1. trigonal Sn6Au3Pd [P3m1], under biaxial strain of -2.4% in the (0001) plane: optB86b-vdW (remark: doubtful: the average over energy may be far from the value at the Fermi level itself, and can even change the other way) density of states within about 0.2 eV of the Fermi level 0.428 states/eV per atom
2. Ti4Ir2Si3Ge [Amm2]: LAK density of states within about 0.2 eV of the Fermi level 0.457 states/eV per atom
3. orthorhombic Cu3Y3CdMg2 [Amm2], under biaxial strain of -2.25% in the (001) plane: r²SCAN+D3(BJ)-ATM density of states within about 0.2 eV of the Fermi level 0.730 states/eV per atom, energy relative to the unstrained cell 7.647 meV/atom, mean in-plane stress, positive in tension -2.552 GPa
4. BaIr2Cd5 [Immm]: DFT-r2SCAN density of states within about 0.2 eV of the Fermi level 0.432 states/eV per atom
5. TbNi4Au [F-43m]: PBEsol+SOC density of states within about 0.2 eV of the Fermi level 1.560 states/eV per atom, largest spin moment on one atom 5.842 μB, largest orbital moment on one atom, in size 1.179 μB
6. UAgGa [P63/mmc]: SCAN+rVV10 density of states within about 0.2 eV of the Fermi level 1.050 states/eV per atom, spin polarisation near the Fermi level 62.39 %, largest spin moment on one atom 2.966 μB
7. tetragonal Al4Cu3La2Mg [P-4m2]: DFT (LDA) (remark: doubtful) density of states within about 0.2 eV of the Fermi level 0.728 states/eV per atom
8. tetragonal RhTi2 [I4/mmm], +3% [001] uniaxial strain, lateral dimensions fixed: BLYP density of states within about 0.2 eV of the Fermi level 0.522 states/eV per atom, mean Fermi velocity 3.871 10⁵ m/s
9. hexagonal Zn2CuPdBa4 [P-6m2]: r²SCAN+D3(BJ) density of states within about 0.2 eV of the Fermi level 0.878 states/eV per atom, shear modulus (Hill average) 5.72 GPa, Young's modulus (Hill average) 15.46 GPa, elastic constant C11 34.67 GPa, elastic constant C12 19.69 GPa, elastic constant C13 9.06 GPa
10. L21 SnCuNi2, ε_[110] = +1%, uniaxial: DFT-r2SCAN density of states within about 0.2 eV of the Fermi level 0.524 states/eV per atom, mean Fermi velocity 6.395 10⁵ m/s, energy relative to the unstrained cell 0.199 meV/atom, uniaxial stress, positive in tension 0.394 GPa
11. hexagonal PdLa2Sb2 [P6_3/mmc], at a pressure of 1.5 GPa: r²SCAN+rVV10 density of states within about 0.2 eV of the Fermi level 0.181 states/eV per atom
12. rhombohedral Cd5S2Te3 [R-3m]: DFT-PBEsol density of states within about 0.2 eV of the Fermi level 0.266 states/eV per atom